At the HSE06 hybrid DFT level, a La-on-Zr substitution (La_Zr) in zircon (ZrSiO4) (charge 0, spin 1/2, about C1 symmetry) (remark: the defect's images may have set the spin's place) shows a summed spin population Σρ(La) of 0.00 electrons, a summed spin population Σρ(O) of 1.03 electrons, a summed spin population Σρ(Si) of -0.01 electrons and a summed spin population Σρ(Zr) of -0.02 electrons.

According to HSE06 hybrid DFT, a Ni-on-La substitution (Ni_La) in hexagonal La2O3 (space group No. 164) (charge -2, spin 1/2, about C1 symmetry) has a summed spin population Σρ(La) of -0.01 electrons, a summed spin population Σρ(Ni) of 0.97 electrons and a summed spin population Σρ(O) of 0.05 electrons.